Formula & Symmetry & Functional & Remark & Result \\
\hline
Nd$_{2}$CaS$_{2}$F$_{4}$ & I4/mmm & r2SCAN shifted to the HSE06 gap & 4f levels left out & calculated optical absorption onset relative to E$_{g}$ 0.59 eV; energy at which direct absorption first reaches 10 per micrometre 4.74 eV; optical absorption coefficient for vertical transitions at a wavelength of 589 nm 0.00 per μm; ideal solar cell efficiency for a 0.5 μm thick absorber with direct absorption only 3.1 % \\
Cu$_{4}$Mg$_{2}$Ca & I4/mmm & r²SCAN & - & optical reflectivity R at 450 nm 61 %; optical reflectivity R at 550 nm 76 %; optical reflectivity R at 633 nm 81 %; optical reflectivity R at 650 nm 82 % \\
PbLi$_{2}$K$_{3}$F$_{9}$ & P-3m1 & r²SCAN & - & first-neighbor distance r(Li–F) 1.88 angstrom; first-neighbor distance r(Pb–F) 2.07 angstrom; first-neighbor distance r(K–F) 2.64 angstrom \\
TiRhPdZn & I-4m2 & r²SCAN & - & E$_{f}$ -0.73 eV per atom \\
C$_{20}$H$_{20}$CdN$_{2}$O$_{8}$ & P-1 & r2SCAN+rVV10 & - & E_above_hull 189 meV/atom; cohesive energy 4.96 eV per atom; crystal density 1.88 g/cm³ \\
BaF$_{7}$Ta & P2$_{1}$/m & r²SCAN & - & C46 -7.9 GPa \\
Sc$_{5}$Si$_{2}$As & I4/mcm & r²SCAN & - & log-log slope of magnetic moment versus volume 0.85; modulus of hydrostatic compression 87.7 GPa \\
PtNi$_{7}$Si$_{8}$ & P-1 & r²SCAN & - & cell volume per atom 12.3 Å³/atom \\